DFT results

O14 S4 Te1 in P2₁/c by G₀W₀@r²SCAN (with r²SCAN's spin-orbit coupling added) -> calculated lowest direct G₀W₀ quasiparticle gap including SOC 6.49 eV, calculated energy difference between the lowest direct and fundamental quasiparticle gaps (G₀W₀ including spin–orbit coupling) 0.03 eV
chalcopyrite MgSiAs₂ by G₀W₀@r²SCAN (with r²SCAN's spin-orbit coupling added) -> calculated lowest direct G₀W₀ quasiparticle gap including SOC 2.05 eV, calculated energy difference between the lowest direct and fundamental quasiparticle gaps (G₀W₀ including spin–orbit coupling) 0.00 eV
Bi2 Li1 O6 V1 in Cc by G₀W₀@r²SCAN (with r²SCAN's spin-orbit coupling added) -> calculated lowest direct G₀W₀ quasiparticle gap including SOC 3.87 eV, calculated energy difference between the lowest direct and fundamental quasiparticle gaps (G₀W₀ including spin–orbit coupling) 0.03 eV
Bi1 Mg1 O5 V1 in P2₁/c by G₀W₀@r²SCAN (with r²SCAN's spin-orbit coupling added) -> calculated lowest direct G₀W₀ quasiparticle gap including SOC 5.11 eV, calculated energy difference between the lowest direct and fundamental quasiparticle gaps (G₀W₀ including spin–orbit coupling) 0.04 eV
Ge3 O8 Sr2 in C2/m by G₀W₀@r²SCAN (with r²SCAN's spin-orbit coupling added) -> calculated lowest direct G₀W₀ quasiparticle gap including SOC 5.79 eV, calculated energy difference between the lowest direct and fundamental quasiparticle gaps (G₀W₀ including spin–orbit coupling) 0.35 eV
Rb2 S2 Sb1 Se2 Y1 in R3̄m by G₀W₀@r²SCAN (with r²SCAN's spin-orbit coupling added) -> calculated lowest direct G₀W₀ quasiparticle gap including SOC 2.30 eV, calculated energy difference between the lowest direct and fundamental quasiparticle gaps (G₀W₀ including spin–orbit coupling) 0.67 eV
Li1 N3 Si2 in Pbcn by G₀W₀@r²SCAN -> calculated lowest direct G₀W₀ quasiparticle gap including SOC 7.59 eV, calculated energy difference between the lowest direct and fundamental quasiparticle gaps (G₀W₀ including spin–orbit coupling) 0.35 eV
Ga2 Se2 Te1 in I4₁md by G₀W₀@r²SCAN (with r²SCAN's spin-orbit coupling added) -> calculated lowest direct G₀W₀ quasiparticle gap including SOC 2.90 eV, calculated energy difference between the lowest direct and fundamental quasiparticle gaps (G₀W₀ including spin–orbit coupling) 0.10 eV
Bi3TaO8 in P-1 by G₀W₀@r²SCAN (with r²SCAN's spin-orbit coupling added) -> calculated lowest direct G₀W₀ quasiparticle gap including SOC 2.71 eV, calculated energy difference between the lowest direct and fundamental quasiparticle gaps (G₀W₀ including spin–orbit coupling) 0.21 eV
As1 Li1 Sr1 in Pnma by G₀W₀@r²SCAN (with r²SCAN's spin-orbit coupling added) -> calculated lowest direct G₀W₀ quasiparticle gap including SOC 2.10 eV, calculated energy difference between the lowest direct and fundamental quasiparticle gaps (G₀W₀ including spin–orbit coupling) 0.00 eV
As2 Te3 in Cmc2₁ by G₀W₀@r²SCAN (with r²SCAN's spin-orbit coupling added) -> calculated lowest direct G₀W₀ quasiparticle gap including SOC 1.84 eV, calculated energy difference between the lowest direct and fundamental quasiparticle gaps (G₀W₀ including spin–orbit coupling) 0.47 eV
In1 La1 Te2 in I4₁/amd by G₀W₀@r²SCAN (with r²SCAN's spin-orbit coupling added) -> calculated lowest direct G₀W₀ quasiparticle gap including SOC 1.38 eV, calculated energy difference between the lowest direct and fundamental quasiparticle gaps (G₀W₀ including spin–orbit coupling) 0.79 eV
Bi2 Mg1 O6 in P4₂/mnm by G₀W₀@r²SCAN (with r²SCAN's spin-orbit coupling added) -> calculated lowest direct G₀W₀ quasiparticle gap including SOC 1.20 eV, calculated energy difference between the lowest direct and fundamental quasiparticle gaps (G₀W₀ including spin–orbit coupling) 0.00 eV
BiVO4 in Cmc21 by G₀W₀@r²SCAN (with r²SCAN's spin-orbit coupling added) -> calculated lowest direct G₀W₀ quasiparticle gap including SOC 3.30 eV, calculated energy difference between the lowest direct and fundamental quasiparticle gaps (G₀W₀ including spin–orbit coupling) 0.10 eV
Bi2WO6 in Pca21 by G₀W₀@r²SCAN (with r²SCAN's spin-orbit coupling added) -> calculated lowest direct G₀W₀ quasiparticle gap including SOC 3.76 eV, calculated energy difference between the lowest direct and fundamental quasiparticle gaps (G₀W₀ including spin–orbit coupling) 0.01 eV
Bi2 O6 Ti1 Zn1 in Cm by G₀W₀@r²SCAN (with r²SCAN's spin-orbit coupling added) -> calculated lowest direct G₀W₀ quasiparticle gap including SOC 4.44 eV, calculated energy difference between the lowest direct and fundamental quasiparticle gaps (G₀W₀ including spin–orbit coupling) 0.25 eV
Al5 Be2 Ga1 N10 Si2 in P2₁ by G₀W₀@r²SCAN (with r²SCAN's spin-orbit coupling added) -> calculated lowest direct G₀W₀ quasiparticle gap including SOC 6.66 eV
NaSrSb in P63/mmc by G₀W₀@r²SCAN (with r²SCAN's spin-orbit coupling added) -> calculated lowest direct G₀W₀ quasiparticle gap including SOC 1.56 eV, calculated energy difference between the lowest direct and fundamental quasiparticle gaps (G₀W₀ including spin–orbit coupling) 0.49 eV
Al1 As3 Ca3 in Cmce by G₀W₀@r²SCAN (with r²SCAN's spin-orbit coupling added) -> calculated lowest direct G₀W₀ quasiparticle gap including SOC 2.03 eV, calculated energy difference between the lowest direct and fundamental quasiparticle gaps (G₀W₀ including spin–orbit coupling) 0.00 eV
S3 Sn1 Zr1 in Pnma by G₀W₀@r²SCAN (with r²SCAN's spin-orbit coupling added) -> calculated lowest direct G₀W₀ quasiparticle gap including SOC 1.99 eV, calculated energy difference between the lowest direct and fundamental quasiparticle gaps (G₀W₀ including spin–orbit coupling) 0.00 eV